Within r2SCAN+rVV10, the reaction SiH2CH3* + H* → SiH2* + CH4(g) (elimination from an adsorbed fragment; the group's CH3 leaves with the other site's H) at neighbouring atoms of two dimers in one row (Ge-SiH2CH3 and Ge-H) on otherwise hydrogen-covered germanium (001)-(2×1) surface (slab model with a 2.56 nm² lateral cell) (remark: not checked against measurements) is found to have a ΔE_rxn (separated products, best site found) of 0.85 eV. The reaction O-H* + TiCp(NMe2)3 → O-Ti(C5H5)(NMe2)2* + HNMe2 (first ligand exchange) on hydroxylated α-Al2O3(0001) with 15.3 bridging OH per nm² (simulation box cross-sectional area: 1.37 nm2) was studied in HSE06-D3(BJ)//r2SCAN+rVV10 (remark: not checked against measurements; other bonds change too), where its reaction energy with reactants and products at infinite separation equals -0.39 eV. Within DD-r2SCAN, a substitutional Ga dopant adjacent to the Fe interstitial (Ga_{Si}–Fe_{i}) in silicon (ground-state configuration in each charge state) is found to have an algebraically smallest eigenvalue of Pij, the elastic dipole tensor, in the 0 charge state (positive if the crystal expands) of 3.6 eV, a median of the three elastic dipole tensor eigenvalues for the defect with charge 0 (positive when the crystal tends to expand) of 3.6 eV and a highest principal component of the elastic dipole tensor, P_max (charge state 0, positive for expansion of the host) of 5.1 eV. The Sb interstitial (Sb_{i}) in zirconium diboride (P6/mmm, #191) was studied in RPBE on r2SCAN geometries (remark: not checked against measurements; may not be converged with the cell's size; it pushes an atom of B off its site), where its solution energy of Sb relative to bulk Sb equals 12.46 eV. Within r2SCAN + one-dimensional multiphonon theory with HSE06 coupling, a substitutional Au impurity at the Ti site (AuTi) in antiferrodistortive strontium titanium oxide (spin-polarized, total moment 0 μB at charge state +1 and 1 μB at charge state 0) (remark: one charge is never the lowest (negative U); the carrier changes its orbital on the way; depends on the cell's size; may include a distortion of the host itself; from an extrapolated curve; other routes probably dominate; such values missed their lab check badly, and real capture can be far faster) is found to have a σn (direct multiphonon, 300 K, q = +1) of 4e-16 cm². a Co(CO)3(NO) adsorbate on Si-terminated CoSi2(111) bearing 5.4 N atoms nm⁻² (slab area 1.12 × 10⁻¹⁴ cm² per cell) was studied in optB88-vdW//rev-vdW-DF2 (remark: the same calculation in rev-vdW-DF2 missed its lab check on clean surfaces; the surface itself rearranges; the layer rearranges into a higher form than its reference, and a lower one may exist; the layer has a lower arrangement that the search missed; may include a further rebuilding of the surface; the layer is metastable), where its adsorption energy (negative values indicate binding) equals -1.97 eV. Within r2SCAN on r2SCAN+rVV10 geometries, a surface Zn atom (bonded to 3 S, and to N of the adsorbate; 0.2 Å below the adsorbate-free surface's top heavy atom) beside intact adsorbed pyridine on bare zinc-blende ZnS(110) (coverage 0.82 per nm²) is found to have a ground-state Bader charge of Zn of 1.00 e and a Bader charge of Zn with the core hole (hole charge included) of 1.50 e. A substitutional B impurity at the Al site adjacent to a substitutional Ca impurity at the Al site (BAl–CaAl) in aluminum nitride (charge state 0, Cs symmetry) was studied in RPBE at r2SCAN's lattice, where its shortest B–N bond length at the defect equals 1.445 angstrom. the gas-phase ion-pair formation e⁻ + NMe2Pr → nPr⁻ + NMe2⁺ (rearranged) + e⁻ (parent molecule: N,N-dimethylpropylamine) was studied in ωB97M-V//ωB97X-D3(BJ) (remark: not checked against measurements), where its thermochemical onset at 0 K equals 9.10 eV. Within HISS, a substitutional N impurity at the O site (NO) in rhombohedral perovskite lanthanum aluminum oxide (spin-polarized, total moment 1 μB at charge state 0 and 0 μB at charge state -1) (remark: from an extrapolated curve; such barriers missed their lab check, and real ones can be far lower) is found to have a classical hole capture barrier at charge -1 from the configuration coordinate diagram of 0.57 eV. Within r2SCAN ΔSCF on r2SCAN+rVV10 geometries, an F atom (bonded to Hf of the surface) of reacted SF4 (split into F3S (with no bond to the surface) and F (on Hf)) on fluorinated monoclinic HfO2(-111), with 18.3 F per nm² (coverage 0.76 per nm²) (remark: not checked against measurements; the surface is metastable, as it has a lower form; other products may be lower) is found to have a F 1s core-level shift vs. the mean of the 4 F atoms bonded to S in gas-phase SF4 of -2.45 eV, a ΔEIS(F 1s) relative to F bonded to S in gaseous SF4, averaged over 4 such F atoms of -0.52 eV and a final-state (screening) contribution to the F 1s binding-energy shift relative to F bonded to S in gaseous SF4, averaged over 4 such atoms of -1.93 eV. Within r2SCAN, an O atom (bonded to 2 Ga and 1 Zn; 3.70 Å from the defect) at an O vacancy holding one H (charge +1; as H on metal; the missing O was bonded to 3 Ga; nearest metals Ga at 1.8 Å, Ga at 2.3 Å, Ga at 3.1 Å, Zn at 3.1 Å and Ga at 3.5 Å) in amorphous Ga-Zn oxide (Ga:Zn = 5:1) (remark: not checked against measurements; a learned potential made the glass; without the cell's charged background, about 0.2 eV higher per unit of positive charge; with the core hole its sign may differ) is found to have an O 1s binding energy shift in the initial-state approximation, relative to the O mean in the pristine film of 0.36 eV and an initial-state O 1s core-level shift (CLS) from the same atom's binding energy in the pristine structure of 0.45 eV. Within HSE06 + transition-state theory with r2SCAN prefactors, interstitial hydrogen in amorphous indium magnesium oxide (In:Mg = 5:1) (number of atoms: 145, sample index: 6) (remark: a learned potential made the glass; the activation energy is too high, to judge by measurements on In-Ga-Zn oxides) is found to have an activation energy for defect diffusion (charge +1, 100–400 °C) of 1.52 eV and a log10 of the Arrhenius prefactor of the diffusivity in cm²/s for charge +1 between 100 and 400 °C of -1.2. a short-circuited Pt(111)/Hf0.5Zr0.5O2(111)/Pt(111) capacitor with the film in the ferroelectric Pca2_1 phase (6 cation planes thick, ordered alloy, fcc Pt strained to fit the film, abrupt single-domain model, polarization counted from cubic fluorite, with 1/2 O removed and 1/2 N added for each outermost cation at its top interface, at the top electrode) was studied in RPBE on r2SCAN+rVV10 geometries (remark: the same calculation in r2SCAN+rVV10 missed its lab check; an electrode reconstructed; includes any change in the interface's bonding), where its ΔΦB for electrons (P away from electrode − P toward electrode) equals -0.13 eV. Within r2SCAN+rVV10, the reaction La(OCH3)2* + Cl* + CH3OH(g) → La(OCH3)3* + HCl(g) at a top La atom (originally bonded to 8 Cl) on LaCl3(10-10) (periodic surface cell, 1.96 nm² in area) (remark: not checked against measurements; a state may be metastable) is found to have a ΔE_rxn for the ligand-uptake step of 0.68 eV. Within DD-PBE0 on HSE06 geometries, a substitutional Hf impurity at the La site adjacent to an O-site vacancy (HfLa–VO) in hexagonal lanthanum(III) oxide (charge 0, spin 1/2, on the O site with 4 La at a mean 2.39 Å, about Cs symmetry, nucleus: La with 6 O at 2.37 to 2.79 Å, with the most spin, mean of 2 alike) (remark: hardly checked against measurements for such a metal; this charge is never the stable one; the orbital term is left out, and may be large; the isotropic part lacks core polarization) is found to have a ¹³⁹La Fermi contact hyperfine coupling of 21.3 MHz and an axial component T of the ¹³⁹La A-tensor (A∥ = a_iso + 2T) of -6.09 MHz. Within PBEsol, interstitial Sb in HfSiO4 (I41/amd) (in the lowest form on its migration path) (remark: a rival form or path lies close; not checked against measurements) is found to have a min eig(Pij), elastic dipole tensor, q = +3, EF − E_VBM = 0 (positive for expansion) of 22.5 eV, an intermediate principal value of the force dipole tensor (elastic dipole, positive for dilation of the crystal) in the +3 charge state, EF at the valence band top of 33.2 eV and a maximum principal elastic dipole, charge +3, EF − E_VBM = 0 (positive for expansion) of 42.1 eV. Within r2SCAN molecular dynamics, one impact of a neutral 25 eV Ar atom on initially bare TiN(100), after adding 8.4 Cl per nm² (normal incidence, aimed 0.1 Å from the highest atom (Cl), path passing 0.10 Å from Cl 2.2 Å above the top and 0.10 Å from Ti at the top, slab at 0 K) (remark: one trajectory, not a mean) is found to have an Ar projectile depth at deepest penetration (from the topmost host atom, positive downward) of -3.29 angstrom, a minimum over time of the distance from the projectile to the nearest Cl atom of 1.59 angstrom, a max. recoil energy (target Ti atoms) of 14.02 eV, a max. recoil energy (target N atoms) of 3.18 eV and a max. recoil energy (target Cl atoms) of 9.83 eV. Within transition-state theory on r2SCAN+rVV10, the reaction P=O + H2 → P(H)-OH of one molecule with one P=O bond in amorphous phosphosilicate with a 1:8 phosphorus-to-silicon atom ratio (represented by Si32P4O74) (selected typical bond: 1.45 Å, bonds from target P to O: 1.45, 1.57, 1.57 and 1.58 Å, coordination of the double-bond O: 1 P) (remark: not checked against measurements; the glass is a bond-switching model; no tunnelling or back reaction) is found to have a log10 of the pre-exponential factor in s⁻¹ at 900 °C, including the zero-point contribution of 8.9. Within PBE0-D3(BJ)/SMD//B3LYP-D4, the aqueous oxidation of the Si-Si bond of SiH(OSiH3)2-SiH3 (a cluster model of silicon's native oxide) by HO2⁻ (explicit solvation by 3 extra waters, 1 molar etchant, oxidation in more than one elementary step) (remark: this method missed its lab check; the change with temperature is unreliable) is found to have a log10 of the per-bond transition state theory rate in s⁻¹ at 80 °C in 1 M etchant of 8.0. A substitutional Sc impurity at the Zn site (ScZn) in zinc telluride (each chemical potential set to the energy per atom of the pure element) was studied in r2SCAN+rVV10 with HSE06 band edges (remark: not checked against measurements), where its formation energy ΔEf with the Fermi level at the center of the bandgap equals -0.74 eV and its equilibrium charge state for a mid-gap Fermi level equals 1 e. Within ωB97M-V/SMD//B3LYP-D4, the Ge-Ge bond oxidation of Ge(OH)3-GeH3 (germanium cluster model) by peracetic acid with HF in aqueous solution (microsolvated by 3 additional waters, 1 M etchant with its components preassociated, oxidation via a stepwise route) (remark: this method missed its lab check) is found to have an IM3 adduct electronic energy (vs. free reactants) of -31.6 kJ/mol, an electronic energy of the fourth transition state relative to the separated reactants (Ge-O forms, Ge-Ge breaks, O-O breaks and H transfer) of 26.6 kJ/mol and an electronic energy of the post-reactive complex measured from the reactants at infinite separation of -447.5 kJ/mol. A C atom (in C8H25HfN4; bonded to 3 H and N; one of 8 alike) of reacted Hf(NMe2)4 (turned into C8H25HfN4 (with H from the slab, on F)) on GaN(10-10), with one F on each top Ga and one H on each top N (adsorbate coverage of 1.01 per nm²) was studied in r2SCAN ΔSCF on r2SCAN+rVV10 geometries (remark: its lab check passed, but had no case like this; other products may be lower), where its C 1s BE (vs. E_vac of the adsorbate-free surface, one-point calibration to experiment) equals 291.34 eV. A substitutional Si impurity at the In site adjacent to a substitutional Zn impurity at the Ga site (SiIn–ZnGa) in CuAu-I ordered In0.5Ga0.5As (In and Ga in alternate (001) planes (the real alloy is mostly random), charge 0, C1 symmetry, local vibrational mode: the 2nd highest of 3) was studied in r2SCAN, where its mode kinetic energy fraction on the defect Si equals 0.82, its mode kinetic energy fraction on As at 2.43 Å from the defect's Si equals 0.07, its mode kinetic energy fraction on As at 2.42 Å from the defect's Si equals 0.06 and its inclination to the c axis of the motion of the silicon atom in the defect equals 71 degrees. near-interface N_O plus H in an a-HfO2/a-In2O3 stack (at a depth of 5.5 Å in amorphous In2O3 from interface 1) was studied in HISS (remark: one site in one model; shallow levels aren't counted; the passivant doesn't stay bonded at the defect; includes a wider rearrangement of the stack; a more oxidized form may be more stable), where its charge state stable throughout the band gap of amorphous In2O3 equals 6 e. Within transition-state theory on r2SCAN+rVV10 with PBEsol's prefactor, an isolated Cu adatom at the B-type step (triangular microfacet) on Ti(0001) (remark: this method missed its lab check on barriers) is found to have a hopping rate per path for step descent at 25 °C of 0.12 s⁻¹, a hopping rate per path for step descent at 100 °C of 56 s⁻¹, a hopping rate per path for step descent at 250 °C of 59000 s⁻¹ and a hopping rate per path for step descent at 400 °C of 2.8e+06 s⁻¹. Within LAK on r2SCAN geometries, an O atom (bonded to 3 In and 1 Zn at 1.94 to 2.22 Å) in amorphous In-Ga-Zn oxide (In:Ga:Zn = 4:1:1) (defect-free, quenched sample 5) (remark: such values missed their lab check; a learned potential made the glass; the sign means little, as η is near 1) is found to have an electric quadrupole coupling constant C_Q of the O-17 nucleus of -1.24 MHz. Within DD-PBE0 on HSE06 geometries, a substitutional Si impurity at the Ga site adjacent to a substitutional Te impurity at the P site (SiGa–TeP) in gallium(III) phosphide (charge +1, spin 1/2, about C3v symmetry, nucleus: P with 4 Ga at 2.36 to 2.37 Å, 5.88 Å from the atom with the most spin, mean of 6 alike) (remark: this charge is never the stable one) is found to have a site spin magnetisation (Voronoi-cell integration) of 0.005 electrons. molybdenum-doped cubic SrTiO3 (space group Pm-3m), 12.5% Ti-site substitution, 2.1×10²¹ cm⁻³ (neutral dopants in a periodic supercell, undoped r2SCAN lattice parameters, without SOC) was studied in TASK on r2SCAN geometries (remark: not checked against measurements; its carriers are neither clearly free nor bound), where its shift of the valence band maximum on doping, referenced to the host atomic cores equals -0.117 eV, its Bloch spectral weight of the VB edge equals 100 %, its atom-projected weight of Mo at the valence band edge EV equals 0.0 % and its VBM spin splitting (minority − majority) equals -0.008 eV. Within B3LYP-D4/C-PCM, the first transition state in the aqueous cleavage of the Si-C bond of Si(OH)2F-CH2SiH3 (a cluster model of SiC or SiCO) by H3PO4 (3 further explicit waters, etchant at 1 mol/L, associative path; at this point: Si-O forms) is found to have a distance between the central Si and the leaving C of 1.855 angstrom, a magnitude of the imaginary wavenumber of 72 cm^-1, a length of the partially formed Si-O bond of 2.190 angstrom and an angle between the forming bond and the leaving-group bond of 84 degrees. Al at the coincidence interface of Mo(110) with Ti(0001) (one solute atom per 1.05 nm², matched at 15:14 surface cells, rotated by 0.4°, Ti strained by 1.4% and -0.6%) was studied in r2SCAN (remark: this method missed its lab check; an idealized interface, with no sites tried inside the Ti; the partner has distorted; a lower, rearranged form isn't counted; may depend strongly on the coverage; the host has moments that may be an artifact), where its Rice-Wang change in work of separation per solute atom, solute on the Ti fracture surface (negative if embrittling) equals 1.14 eV and its solute-induced change in work of separation, with the solute on the Ti side after fracture equals 0.17 J m-2. The reaction O-SiH2(NEt2)* + OH → O-SiH(NEt2)(OH)* + H (ligand's substitution by a radical; following O-H* + SiH2(NEt2)2 → O-SiH2(NEt2)* + HNEt2; the grafted Si is bonded to one O of the surface) on α-cristobalite SiO2(101) with 4.9 single Si-OH groups per nm² (slab model with a 1.63 nm² lateral cell) was studied in RPBE//r2SCAN+rVV10 (remark: not checked against measurements; an electron probably moves on adsorption; the surface has already gained unpaired spins), where its adsorption energy of the reactant before it reacts (negative values mean binding) equals -1.85 eV.